DFT results

compound, symmetry, system, functional, result
MgCd3Se3Te, P3m1, -, PBEsol, frequency of the lowest Γ-point optical mode (negative values denote imaginary frequencies) 24.90 1/cm
Zn2MgO3, P3m1, (0001) in-plane biaxial strain of +3%, PBE, average electron effective mass 0.21 m₀
Sn3GeO4, Cm, -, LDA, cell volume per atom 15.8 Å³ per atom
Mo2VN3, P-6m2, -, SevenNet-0 (machine-learned potential), frequency of the lowest Γ-point optical mode (negative values denote imaginary frequencies) 80.44 1/cm
Al8P3As5, Amm2, at the lattice parameters of Ga8P3As5, LDA, hole conductivity effective mass (directional harmonic mean) 0.299 m₀
RbLuSe2, R-3m, +6.75% shear strain between [11-20] and [1-100], HSE06@PBE, theoretical Eg (direct) 3.227 eV
Zn2CdMgSe4, Pm, -, MACE-MPA-0+D3(BJ) (machine-learned potential), arithmetic mean of the Voigt and Reuss shear moduli 18.12 GPa; VRH Young's modulus 48.84 GPa
In2BP3, P3m1, -, PBEsol, formation enthalpy 0.11 eV per atom